DFT results

Crystal; Case; Theory; Remark; E_seg at the most stable site (reference: most stable site in bulk Ru, negative = bound) [eV]
C at the (11-21)[1-100] symmetric tilt grain boundary in hcp Ru; 1.19 solute atoms per nm²; r2SCAN meta-GGA; this method missed its lab check; -0.34